r²SCAN gives NaCuO$_{2}$ (C2/m) a mean Bader basin volume (Na) of 7.8 Å³, a mean Bader basin volume (Cu) of 10.1 Å³ and a mean Bader basin volume (O) of 13.8 Å³.
r2SCAN+rVV10 gives Ag$_{2}$PuBr$_{6}$ (P2$_{1}$/c) a magnetisation of 0.18 T.
r²SCAN gives La$_{2}$MgIr$_{4}$As$_{3}$ (P$\bar{4}$m2) a states at the Fermi level per eV per atom of its element (La 5d) of 0.42, a states at the Fermi level per eV per atom of its element (La 4f) of 0.086, a states at the Fermi level per eV per atom of its element (Ir 5d) of 0.31, a states at the Fermi level per eV per atom of its element (As 4s) of 0.030 and a states at the Fermi level per eV per atom of its element (As 4p) of 0.21.
r²SCAN gives RhIrP (F$\bar{4}$3m) a colour CIELAB (L*) of 74, a colour CIELAB (a*) of 1, a colour CIELAB (b*) of -5 and a colour CIELAB (C*) of 5.